Computed values

Calculations on Co1 Se2 Ti3 Zr3 in P-62m with r2SCAN+rVV10 yield a density of states within about 0.2 eV of the Fermi energy of 0.633 states/eV per atom.

Calculations on Mg1 Ru1 Zn1 in Imma with HSE yield a density of states within about 0.2 eV of the Fermi energy of 0.346 states/eV per atom.

Calculations on Au2 Cu1 Sc3 in P4/mmm with GGA-PBEsol yield a density of states within about 0.2 eV of the Fermi energy of 0.746 states/eV per atom, a G_Hill of 41.31 GPa, a Young's modulus (Voigt–Reuss–Hill average) of 110.2 GPa, a second-order elastic constant C11 of 143.3 GPa, a second-order elastic constant C12 of 95.02 GPa and a second-order elastic constant C13 of 91.08 GPa.

With MS-B86bl, we obtain for ordered Ta0.5Nb0.5W in Pm a density of states within about 0.2 eV of the Fermi energy of 0.712 states/eV per atom and a ⟨vF⟩ of 5.840 10⁵ m/s.

Calculations on Zr2CS MAX phase (biaxial ε∥ = +1.5%, (10-10) plane) with HSE yield a density of states within about 0.2 eV of the Fermi energy of 0.185 states/eV per atom.

With HSE, we obtain for ordered Ba0.5Sr0.5 in P-6m2 a density of states within about 0.2 eV of the Fermi energy of 1.277 states/eV per atom and a ⟨vF⟩ of 2.614 10⁵ m/s.

Calculations on L12 TiPd3 in Pm-3m (biaxial ε∥ = +2%, (001) plane) with GGA-PBEsol yield a density of states within about 0.2 eV of the Fermi energy of 0.567 states/eV per atom, a ⟨vF⟩ of 2.038 10⁵ m/s, a ΔE vs. the undeformed cell of 9.508 meV/atom and a mean biaxial stress (tension positive) of 5.118 GPa.

Calculations on In2Te in Cmcm with r²SCAN yield a density of states within about 0.2 eV of the Fermi energy of 0.352 states/eV per atom.

Calculations on CaY3 in P-6m2 with HSE yield a density of states within about 0.2 eV of the Fermi energy of 1.112 states/eV per atom and a ⟨vF⟩ of 1.684 10⁵ m/s.

With GGA-PBEsol, we obtain for Co1 In1 Si1 in P2_1/m (biaxial ε∥ = +3%, (010) plane) a density of states within about 0.2 eV of the Fermi energy of 0.538 states/eV per atom, a ΔE vs. the undeformed cell of 17.26 meV/atom and a mean biaxial stress (tension positive) of 5.650 GPa.

Calculations on Ga1 Ni1 Pd1 Ti1 in F-43m with r²SCAN yield a density of states within about 0.2 eV of the Fermi energy of 0.788 states/eV per atom, a ⟨vF⟩ of 3.020 10⁵ m/s, a direction-averaged Drude plasma frequency of 3.938 eV and an orientation-averaged ρλ product of 10.44 10⁻¹⁶ Ω m².

With BEEF-vdW, we obtain for Ge1 Ti2 in I4/mmm a density of states within about 0.2 eV of the Fermi energy of 0.710 states/eV per atom, a ⟨vF⟩ of 2.177 10⁵ m/s, a direction-averaged Drude plasma frequency of 2.490 eV, an intraband plasma frequency ωp (E ∥ ab) of 2.143 eV, a Drude plasma frequency for light polarized along c of 3.069 eV and an orientation-averaged ρλ product of 21.98 10⁻¹⁶ Ω m².

With SCAN, we obtain for Ag2 Al1 Y3 in P4/mmm a density of states within about 0.2 eV of the Fermi energy of 0.522 states/eV per atom.

Calculations on Li2 Pt3 in P-3m1 with GGA-PBEsol yield a density of states within about 0.2 eV of the Fermi energy of 0.433 states/eV per atom, a G_Hill of 64.52 GPa, a Young's modulus (Voigt–Reuss–Hill average) of 169.5 GPa, a second-order elastic constant C11 of 387.9 GPa, a second-order elastic constant C12 of 132.5 GPa and a second-order elastic constant C13 of 57.21 GPa.

Calculations on ordered Sn0.5Ge0.25Si0.25 in Pmm2 (at 0.5 GPa) with DFT-LDA yield a density of states within about 0.2 eV of the Fermi energy of 0.059 states/eV per atom.

With DFT-LDA, we obtain for Sn4SiGe3 in Pmm2 (+6.75% shear strain between [001] and [100]) a density of states within about 0.2 eV of the Fermi energy of 0.131 states/eV per atom, a ΔE vs. the undeformed cell of 13.67 meV/atom and a shear component of the stress tensor of 2.332 GPa.